We ran PBEsol on the band of the Hf-Cl stretch of Cl bonded to Hf (the higher in wavenumber of 2 such; one mode per cell) at the reacting site after the step Ta-O-H* + HfCl4 → Ta-O-HfCl3* + HCl (earlier: TaCl5 binds at O-H and loses Cl as HCl, then H2O replaces the grafted group's Cl with OH, releasing HCl (four times)) on hydroxylated (101) face of α-cristobalite SiO$_{2}$ with 4.9 OH nm⁻² present as single silanols (1.6 nm² cell) (remark: not checked against measurements; the product may have lower forms; less sure, as it couples to atoms that were held) and found that its I$_{IR}$ per cell (E ⊥ surface) is 58 km/mol.
When NbCl$_{5}$ + CH$_{3}$CH$_{2}$OH → Nb(CH$_{3}$CH$_{2}$O)Cl$_{4}$ + HCl (gas-phase protonolysis) is calculated with ωB97M-V//ωB97X-D3(BJ), the Eckart-barrier tunneling enhancement factor at the highest saddle point at 100 °C is 1, the Eckart-barrier tunneling enhancement factor at the highest saddle point at 200 °C is 1, the Eckart-barrier tunneling enhancement factor at the highest saddle point at 300 °C is 1 and the Eckart-barrier tunneling enhancement factor at the highest saddle point at 400 °C is 1.
We ran DLPNO-CCSD(T)/CBS//B3LYP-D4 plus ωB97M-V/SMD solvation on the aqueous reaction HCl + Si(OH)3(OIn(OH)2(H2O)) → Si(OH)4 + InCl(OH)2(H2O) (undissociated molecules at 1 mol/L in pure water, no explicit solvent) (remark: checked against only a few measurements) and found that its free energy of reaction ΔG$_{r}$ (T = 25 °C) is -75.3 kJ mol⁻¹.
We ran transition-state theory on PBEsol on a single Ag atom adsorbed at the B step edge (triangular microfacet) of Rh(111) (remark: the same calculation in r2SCAN+rVV10 missed its lab check on barriers) and found that its periphery-diffusion hopping rate per path along the foot of the step at 25 °C is 31000 s⁻¹, its periphery-diffusion hopping rate per path along the foot of the step at 100 °C is 1.1e+06 s⁻¹, its periphery-diffusion hopping rate per path along the foot of the step at 250 °C is 6.9e+07 s⁻¹ and its periphery-diffusion hopping rate per path along the foot of the step at 400 °C is 6.7e+08 s⁻¹.
We ran DD-PBE0 on HSE06 geometries on the Zn$_{\mathrm{Si}}$–Co$_{\mathrm{i}}$ pair in diamond cubic Si (charge 0, spin 1/2, about Cs symmetry, nucleus: Si with 4 Si at 2.36 to 2.39 Å and 1 Co at 2.84 Å, 2.84 Å from the atom with the most spin) (remark: the ground state is unsure; may be spin-contaminated; the isotropic part lacks core polarization) and found that its Fermi-contact hyperfine coupling a for silicon-29 is -19.7 MHz and its b(²⁹Si) (A∥ = a + 2b) is -1.69 MHz.
We ran r²SCAN ΔSCF on r²SCAN+rVV10 geometries on a surface W atom (bonded to 10 W, and to Cl of the adsorbate; level with the adsorbate-free surface's top heavy atom; one of 2 alike) beside reacted SiH3Cl (split into SiH3 (on W) and Cl (on W)) on clean W(110) (coverage 0.88 per nm²) (remark: its lab check passed, but had no case like this; other products may be lower) and found that its W 4f7/2 binding energy (referenced to the Fermi level, calibrated to one measured line) is 31.23 eV, its W 4f7/2 relative binding energy (substrate line set to zero) is -0.16 eV, its W 4f7/2 XPS shift due to initial-state effects, measured from the substrate's own peak is -0.01 eV and its relaxation contribution to the W 4f7/2 chemical shift with respect to the substrate peak is -0.15 eV.
We ran PBEsol on a single Mg adatom on the Al(110) surface (remark: the same calculation in r2SCAN+rVV10 missed its lab check on barriers) and found that its hopping diffusion barrier E$_{hop}$ along the lowest-barrier direction is 0.298 eV, its E$_{d}$ (hopping, second easiest direction) is 0.717 eV and its activation energy for adatom exchange with a surface atom is 0.276 eV.
When the etch step (*N)2(*NH)SiF + HF(g) + HF(g) → (*N)(*NH)SiF2 + *NH + HF(g) (HF breaking the Si-N back bond (to *N), with a second HF as the proton's relay) on a-Si$_{3}$N$_{4}$ with 4.3 NH$_{2}$/nm² and 4.3 NH/nm² (at the Si that starts bonded to F at 1.61, N at 1.70, N at 1.78 and N at 1.82 Å, whose 1.78 Å bond breaks, 1.16 nm² cell) is calculated with HSE06-D3(BJ)//r²SCAN+rVV10 (remark: r2SCAN+rVV10 missed its lab check on barriers; a higher saddle may lie on the way; a proton is already shared or passed in the adsorbed state; its edge-sharing tetrahedra may be unusually reactive; one patch of a glass that a learned potential made; one site of one small amorphous model; the surface is metastable, as it has a lower form), the E(TS) − E(adsorbed reactants) is 1.68 eV.
We ran DD-PBE0 on HSE06 geometries on the C$_{\mathrm{O}}$–Mg$_{\mathrm{Hf}}$ pair in baddeleyite-type HfO$_{2}$ (charge -1, spin 1/2, on the O site with 3 Hf at a mean 2.08 Å, about C1 symmetry, nucleus: Mg with 6 O at 2.10 to 2.30 Å and 1 C at 2.34 Å, part of the defect, 2.34 Å from the atom with the most spin) (remark: this charge is never the stable one; the isotropic part lacks core polarization) and found that its A$_{iso}$(²⁵Mg) is -0.73 MHz and its ²⁵Mg axial hyperfine parameter b (A∥ = a + 2b) is -0.38 MHz.
When a Ga vacancy decorated with H near the interface of a Si$_{3}$N$_{4}$ overlayer on the polar faces of Al$_{0.25}$Ga$_{0.75}$N (3.2 Å into the Al0.25Ga0.75N from interface 1, the metal face, (0001), of Al0.25Ga0.75N against Si3N4) is calculated with HSE06 (remark: one site in one model; a metastable level; the defect moves or rebonds away from this site; includes a wider rearrangement of the stack; this method missed its lab check), the ε(+4/+3) − E$_{VBM}$, Al$_{0.25}$Ga$_{0.75}$N is 0.81 eV and the ε(+3/+2) − E$_{VBM}$, Al$_{0.25}$Ga$_{0.75}$N is 0.59 eV.
When HCl dissociation (HCl* → Cl* + H*) on Al/Rh-terminated RhAl(110) carrying 8.9 preadsorbed O per square nanometre (1.01 nm² cell) is calculated with optB88-vdW//rev-vdW-DF2 (remark: the same calculation in rev-vdW-DF2 missed its lab check on clean surfaces' barriers; the surface itself rearranges; an adsorbed state may be short-lived; only a state on top of the layer, and a chemisorbed one may have been missed; the saddle has no imaginary mode on a rigid slab; may include a further rebuilding of the surface), the energy barrier for the surface reaction from the adsorbed initial state is 0.03 eV.
When Ni(Me-amd)2 adsorbed on Al-terminated Ni2Al3(10-11) (Me-amd: N,N'-dimethylacetamidinate) is calculated with RPBE//rev-vdW-DF2 (remark: the same calculation in rev-vdW-DF2 missed its lab check on binding energies; some starts fell apart, so it may be short-lived), the harmonic-oscillator adsorption free energy at 10 Pa, 200 °C is -1.44 eV, the harmonic-oscillator adsorption free energy at 10 Pa, 300 °C is -1.08 eV and the harmonic-oscillator adsorption free energy at 10 Pa, 400 °C is -0.73 eV.
We ran RPBE//rev-vdW-DF2 on AlClI$_{2}$* → AlI$_{2}$* + Cl* on Al/Co-terminated CoAl(110) with 6.6 Cl/nm² preadsorbed (0.91 nm² cell) (remark: the program warned about an electronic state; the layer rearranges into a higher form than its reference, and a lower one may exist; any barrier to entering the layer is left out; no saddle was found on the path) and found that its maximum energy along the proposed reaction path, relative to the gas-phase reactant is 1.42 eV.
When WCl$_{4}$I$_{2}$ + HI → WCl$_{3}$I$_{3}$ + HCl (gas-phase protonolysis) is calculated with CCSD(T)//ωB97X-D3(BJ) (remark: the same calculation in ωB97M-V missed its lab check on transition metals' reaction enthalpies), the enthalpy of reaction at 298 K is 3.2 kJ mol⁻¹.
When interstitial H in h-BN in P63/mmc (net spin 0 μB at charge +1 and 1 μB at charge 0) is calculated with HSE06 (remark: one charge is never the lowest (negative U); the carrier changes its orbital on the way; from an extrapolated curve; such barriers missed their lab check, and real ones can be far lower), the classical thermal barrier for electron capture from the 1D configuration-coordinate model, starting charge state +1 is 0.04 eV.
When a Be$_{\mathrm{Mo}}$ center in Mo$_{2}$C in Pbcn (rich limits set by the pure elements or spontaneous vacancies, ignoring other compounds) is calculated with PBEsol on r²SCAN geometries (remark: not checked against measurements), the Be impurity formation energy in the Mo-rich limit, referenced to bulk Be is 1.37 eV and the Be impurity formation energy in the C-rich limit, referenced to bulk Be is 1.07 eV.
We ran r2SCAN on CrSi$_{2}$ in P6$_{2}$22 (C40 structure, in tension along [10-10], other stresses relaxed) and found that its frequency of the softest non-translational phonon mode in a small supercell under 12.5% tensile strain (negative values denote imaginary modes) is 3.16 THz.
We ran HSE06 on r²SCAN+rVV10 geometries on monoclinic-phase ZrO$_{2}$ (P21/c) with 6.25% of anion sites occupied by Se (stress-free, Zr32O60Se4 cell) (remark: not checked against measurements) and found that its ΔE vs. Pca2_1 is -67.9 meV per formula unit.
When SiH$_{2}$Cl$_{2}$ on a GaAs(100)-(2×2) surface terminated by As-S heterodimers (coverage 0.78 per nm², intact) is calculated with ωB97M-V//r²SCAN+rVV10 (remark: not checked against measurements), the adsorption energy, negative when adsorption is favourable is -0.64 eV.
When the reaction Si-CH3 + H2S → Si-SH + CH4 of one molecule with one Si-CH3 bond in porous organosilicate glass (SiCOH) with a CH3:Si ratio of 2:3 (Si$_{27}$C$_{18}$O$_{45}$H$_{54}$ model) (at one 1.84 Å bond picked as typical, with the attacked Si bonded to O at 1.62, O at 1.62, O at 1.64 and C at 1.84 Å, and the leaving C to H at 1.09, H at 1.09, H at 1.09 and Si at 1.84 Å at angles of 111°, 111° and 111° to the bond) is calculated with r²SCAN on r²SCAN+rVV10 geometries (remark: barely checked against measurements; the glass is a bond-switching model; probably about 0.2 eV too low, to judge by coupled cluster on molecules), the E(TS) − E(free molecule) − E(empty glass) is 2.45 eV and the energy barrier relative to the most stable pre-reaction complex at the bond is 2.59 eV.
When the band of the C-H stretch of CH3 bonded to N (the 2nd highest in wavenumber of 3 such; one mode per cell) at the reacting site after the step Ti(NMe2)4 → Ti(NMe2)3* + NMe2* on Ru(0001) with hcp-site O at one-quarter-monolayer coverage in a (2×2) arrangement (1.0 nm² cell) is calculated with r²SCAN+rVV10 (remark: such values missed their lab check in r2SCAN+rVV10; the product may have lower forms), the harmonic wavenumber is 2756 1/cm, the 0→1 transition wavenumber (Morse oscillator estimate) is 2621 1/cm and the harmonic band position after H → D exchange is 2009 1/cm.
We ran transition-state theory on RPBE with r²SCAN+rVV10's prefactor on a single Zn atom adsorbed at the B step edge (triangular microfacet) of Ag(111) (remark: the same calculation in r2SCAN+rVV10 missed its lab check on barriers; only a scale, as the barrier is under 3 kT) and found that its periphery-diffusion hopping rate per path along the foot of the step at 400 °C is 1.1e+11 s⁻¹.
We ran rev-vdW-DF2 on MoF6 adsorbed on Si-terminated tetragonal MoSi2(112) precovered with 6.5 CH3 per nm² (1.24 nm² cell) (remark: the surface itself rearranges; the layer rearranges into a higher form than its reference, and a lower one may exist; the layer has a lower arrangement that the search missed; may include a further rebuilding of the surface) and found that its d(F_ads–Si_surf), shortest is 1.75 Å and its longest molybdenum-fluorine bond length in the adsorbate is 2.17 Å.
We ran DD-PBE0 on HSE06 geometries on the Mn$_{\mathrm{Ga}}$–O$_{\mathrm{N}}$ pair in hexagonal GaN (charge +1, spin 2, about Cs symmetry, nucleus: Ga with 4 N at 1.93 to 1.95 Å, 3.23 Å from the atom with the most spin, mean of 2 alike) (remark: the isotropic part lacks core polarization) and found that its ⁶⁹Ga isotropic hyperfine coupling is 16.2 MHz and its axial hyperfine coupling constant b of ⁶⁹Ga (with A∥ = a + 2b) is 1.16 MHz.